Calculated properties

| crystal | symmetry | functional | lowest optical-branch frequency at the BZ center (negative for an imaginary mode) [1/cm] |
|---|---|---|---|
| tetragonal Nb3Pt2 | #139 | r2SCAN | 72.36 |